Crystal  Symmetry  System  Functional  Remark  Result
(10-10)-oriented hexagonal Ge2 Ni3 Si1 Ti3 surface  P-62m, No. 189  slab thickness = 10.7 Å  DFT-r2SCAN  -  work function 3.71 eV
hexagonal ordered Sc2Ga0.5Al0.5N  P-6m2, No. 187  -  HISS  -  density of states within about 0.2 eV of the Fermi level 0.424 states/eV per atom
orthorhombic In1 N3 Sc1 Y1  Imm2, No. 44  -  DFT-PBEsol  -  lattice constant a 3.310 Å; lattice constant b 4.694 Å; lattice constant c 9.823 Å
triclinic Ag2 Ba1 Ge1 S1 Se3  P1, No. 1  neutral Ag vacancy (V_Ag) (site 1 of 2), 32-atom simulation cell, with respect to the elemental phases  DFT-r2SCAN  -  defect formation energy 0.42 eV
tetragonal Au4 Co1 Mg6 Ni1  I4/mmm, No. 139  -  SevenNet-l3i5 (machine-learned potential)  -  shear modulus (Hill average) 15.76 GPa; Young's modulus (Hill average) 44.49 GPa; highest zone-centre vibration of the computed cell 297.0 cm⁻¹; Poisson's ratio (Hill average) 0.412; longitudinal speed of sound in a polycrystal 3.487 km/s; transverse speed of sound in a polycrystal 1.351 km/s
(110)-oriented tetragonal Pt1 Ta1 Zn2 surface  P4mm, No. 99  slab thickness = 4.0 Å  DFT-HSE06  doubtful  density of states within about 0.2 eV of the Fermi level 0.541 states/eV per atom
hexagonal ordered TiCl1.5Br1.5  P-62m, No. 189  neutral Ti vacancy (V_Ti), 24-atom simulation cell, with respect to the elemental phases  r2SCAN+D3(BJ)  -  defect formation energy 3.00 eV
orthorhombic In2 Ni1 Pd1 Sr2  Pmn21, No. 31  -  SOGGA  doubtful: it includes the strain energy of another functional's geometry  energy of formation -0.40 eV/atom
orthorhombic Ba2 Ge4 Pb1 Rh2 Sn1  Amm2, No. 38  -  rev-vdW-DF2  doubtful: it includes the strain energy of another functional's geometry  energy of mixing from BaSnRhGe2 and BaPbRhGe2 in the I4mm structure -0.359 meV/atom
(11-20)-oriented trigonal Al2 Au2 Ba1 Mg1 surface  P-3m1, No. 164  slab thickness = 6.7 Å  DFT-r2SCAN  -  work function 3.64 eV
(10-11)-oriented rhombohedral Ag2 Au2 Mg3 surface  R-3m, No. 166  slab thickness = 11.7 Å  DFT-PBEsol  -  calculated band gap 0.00 eV
trigonal Ga3 Hf3 Ni1 Rh2  P31m, No. 157  neutral Ga on the Hf site (Ga_Hf), 27-atom simulation cell, with respect to the elemental phases  DFT-r2SCAN  -  defect formation energy 1.57 eV
(10-10)-oriented hexagonal Ga1 Ir1 Sc1 surface  P-62m, No. 189  slab thickness = 12.1 Å  r2SCAN+SOC  -  surface energy 1.77 J/m2
monoclinic Au1 Sb1 Se3 Sr1  P21/m, No. 11  neutral Au vacancy (V_Au), 24-atom simulation cell  HSEsol  -  density of states within about 0.4 eV of the Fermi level 0.076 states/eV per atom
Ti3Zn2Ga  C2/m  Cd substituting for Ga, 1 in 6  DFT-HSE06  -  substitution energy 1.51 eV
Y2In3Al3N8  P-4  neutral In vacancy (site 1 of 2), 32-atom cell, from the pure elements  DFT-HSE06  doubtful: it includes the strain energy of another functional's geometry  defect formation energy 4.56 eV